monoclinic La5Pb2O12 in C2/m
functional: DFT-PBEsol
density of states within about 0.4 eV of the Fermi level: 0.918 states/eV per atom
shear modulus (Hill average): 43.28 GPa
Young's modulus (Hill average): 116.2 GPa
Poisson's ratio (Hill average): 0.342
longitudinal speed of sound in a polycrystal: 5.065 km/s
transverse speed of sound in a polycrystal: 2.479 km/s

monoclinic La4GeBiTe2 in P2/m, antimony incorporated on the bismuth sublattice, 1 in 4
functional: DFT-PBEsol
density of states within about 0.4 eV of the Fermi level: 0.349 states/eV per atom

tetragonal Ti7Cu3Al4 in P4mm
functional: DFT-r2SCAN
density of states within about 0.4 eV of the Fermi level: 0.894 states/eV per atom

hexagonal VB2, nickel incorporated on the vanadium sublattice, 1 in 8
functional: DFT-HSE06
density of states within about 0.4 eV of the Fermi level: 0.265 states/eV per atom

chi-WCo3
functional: DFT-r2SCAN
density of states within about 0.4 eV of the Fermi level: 0.600 states/eV per atom
spin polarisation near the Fermi level: -1.47 %
largest spin moment on one atom: 0.745 μB

ScMnNi4 in F-43m, Cu substituting for Ni, 1 in 16
functional: DFT-r2SCAN
density of states within about 0.4 eV of the Fermi level: 0.722 states/eV per atom
spin polarisation near the Fermi level: -47.01 %
net spin moment of the cell: 21.49 μB
largest spin moment on one atom: 4.121 μB

LaRh4Sn6 in I-42m
functional: rev-vdW-DF2
density of states within about 0.4 eV of the Fermi level: 0.448 states/eV per atom

orthorhombic NbW2MoS8 in Pmm2, neutral antisite sulfur on the tungsten sublattice (site 1 of 2), 24-atom cell
functional: r2SCAN+D3(BJ)
density of states within about 0.4 eV of the Fermi level: 0.364 states/eV per atom